Simulation summary

At the r2SCAN+rVV10 level, copper(I) oxide (Cu2O) (Pn-3m) (nonmagnetic calculation) shows a density of 6.28 g cm⁻³ and a crystal binding energy relative to isolated atoms of 4.19 eV per atom. As measured, Cu2O (Pn-3m) has a density of 6 g/cm³ (293 to 298 K) and a cohesive energy of 1094.4 kJ/mol (298.15 K, atomisation enthalpy at 298 K).

At the DFT (r2SCAN) level, ZrSi3 (Pmma) (no spin) shows a density of 3.87 g cm⁻³, a crystal binding energy relative to isolated atoms of 5.38 eV per atom and an electronic density of states at the Fermi level N(E_F) of 0.164 per eV per atom.

According to DFT (r2SCAN), InRu2O6 (P42/mnm) has a density of 6.75 g cm⁻³, an energy above the lowest-energy combination of other phases of 18 meV per atom, a crystal binding energy relative to isolated atoms of 4.85 eV per atom and an electronic density of states at the Fermi level N(E_F) of 0.31 per eV per atom.

At the DFT (r2SCAN) level, HfVZn2 (R3m) shows a density of 9.57 g cm⁻³, an energy above the lowest-energy combination of other phases of -1 meV per atom, a crystal binding energy relative to isolated atoms of 3.71 eV per atom and an electronic density of states at the Fermi level N(E_F) of 0.48 per eV per atom.

According to DFT (r2SCAN), Cu3RuO5 (P2/m) has a density of 6.40 g cm⁻³, an energy above the lowest-energy combination of other phases of 40 meV per atom, a crystal binding energy relative to isolated atoms of 4.45 eV per atom and an electronic density of states at the Fermi level N(E_F) of 0.16 per eV per atom.

According to DFT (r2SCAN), W2Ge (P4/nmm) has a density of 15.78 g cm⁻³, an energy above the lowest-energy combination of other phases of 74 meV per atom, a crystal binding energy relative to isolated atoms of 6.53 eV per atom and an electronic density of states at the Fermi level N(E_F) of 0.20 per eV per atom.

At the DFT (PBEsol) level, Ti2Cr2AlC3 MAX phase shows a density of 5.22 g cm⁻³, an energy above the lowest-energy combination of other phases of 4 meV per atom and an electronic density of states at the Fermi level N(E_F) of 0.52 per eV per atom.

According to r2SCAN+rVV10, ordered GeSe0.8S0.2 (Cm) has a density of 5.24 g cm⁻³, an energy above the lowest-energy combination of other phases of 64 meV per atom and a crystal binding energy relative to isolated atoms of 3.61 eV per atom.

According to DFT (r2SCAN), Mg7Zn2Fe21O39N (P1) has a density of 4.69 g cm⁻³, an energy above the lowest-energy combination of other phases of 62 meV per atom and a crystal binding energy relative to isolated atoms of 5.12 eV per atom.

At the r2SCAN+rVV10 level, YZn3GaBi4 (P3m1) shows a density of 7.69 g cm⁻³, an energy above the lowest-energy combination of other phases of 167 meV per atom, a crystal binding energy relative to isolated atoms of 2.63 eV per atom and an electronic density of states at the Fermi level N(E_F) of 0.14 per eV per atom.

According to DFT (r2SCAN), Ti2CrSn4 (Cmce) has a density of 7.00 g cm⁻³, an energy above the lowest-energy combination of other phases of 64 meV per atom, a crystal binding energy relative to isolated atoms of 3.85 eV per atom and an electronic density of states at the Fermi level N(E_F) of 0.40 per eV per atom.

According to DFT (r2SCAN), W7Si3 (R-3m) has a density of 15.39 g cm⁻³, an energy above the lowest-energy combination of other phases of 343 meV per atom, a crystal binding energy relative to isolated atoms of 6.78 eV per atom and an electronic density of states at the Fermi level N(E_F) of 0.59 per eV per atom.

At the DFT (r2SCAN) level, ZnPdScF7 (Pmmm) shows a density of 4.09 g cm⁻³, an energy above the lowest-energy combination of other phases of 222 meV per atom and a crystal binding energy relative to isolated atoms of 4.26 eV per atom.

At the DFT (r2SCAN) level, Zn3MoO5 (P3) shows a density of 5.82 g cm⁻³, an energy above the lowest-energy combination of other phases of 45 meV per atom and a crystal binding energy relative to isolated atoms of 4.46 eV per atom.

At the DFT (r2SCAN) level, Ti3NbGe2 (Pmc21) shows a density of 6.42 g cm⁻³, an energy above the lowest-energy combination of other phases of 35 meV per atom, a crystal binding energy relative to isolated atoms of 5.33 eV per atom and an electronic density of states at the Fermi level N(E_F) of 0.46 per eV per atom.

At the DFT (r2SCAN) level, Ba2TiSiP4 (Fddd) shows a density of 3.75 g cm⁻³, an energy above the lowest-energy combination of other phases of 48 meV per atom and a crystal binding energy relative to isolated atoms of 4.42 eV per atom.

According to DFT (r2SCAN), MnPt2B (R3m) has a density of 14.08 g cm⁻³, an energy above the lowest-energy combination of other phases of 156 meV per atom, a crystal binding energy relative to isolated atoms of 5.53 eV per atom and an electronic density of states at the Fermi level N(E_F) of 0.25 per eV per atom.

According to DFT (r2SCAN), Fe3Ru3Ag (P3m1) has a density of 10.13 g cm⁻³, an energy above the lowest-energy combination of other phases of 172 meV per atom, a crystal binding energy relative to isolated atoms of 4.94 eV per atom and an electronic density of states at the Fermi level N(E_F) of 0.78 per eV per atom.

At the DFT (r2SCAN) level, PtSc2O4 (P21/c) (no spin) shows a density of 7.09 g cm⁻³ and a crystal binding energy relative to isolated atoms of 6.39 eV per atom.

According to DFT (PBEsol), Ca2NiCoN2 (Pmmm) has a density of 4.37 g cm⁻³, an energy above the lowest-energy combination of other phases of 4 meV per atom and an electronic density of states at the Fermi level N(E_F) of 0.46 per eV per atom.

According to DFT (r2SCAN), AlGe (P-1) has a density of 4.20 g cm⁻³, an energy above the lowest-energy combination of other phases of 29 meV per atom, a crystal binding energy relative to isolated atoms of 3.71 eV per atom and an electronic density of states at the Fermi level N(E_F) of 0.21 per eV per atom.

At the r2SCAN+rVV10 level, FeSnAs (Pmmn) shows a density of 6.85 g cm⁻³, an energy above the lowest-energy combination of other phases of 190 meV per atom, a crystal binding energy relative to isolated atoms of 3.72 eV per atom and an electronic density of states at the Fermi level N(E_F) of 0.44 per eV per atom.

At the r2SCAN+rVV10 level, K3SbTe4 (I-43m) shows a density of 4.14 g cm⁻³, an energy above the lowest-energy combination of other phases of 20 meV per atom and a crystal binding energy relative to isolated atoms of 2.76 eV per atom.

At the DFT (r2SCAN) level, YZn4Ge2 (C2/m) shows a density of 6.53 g cm⁻³, an energy above the lowest-energy combination of other phases of 45 meV per atom, a crystal binding energy relative to isolated atoms of 2.85 eV per atom and an electronic density of states at the Fermi level N(E_F) of 0.22 per eV per atom.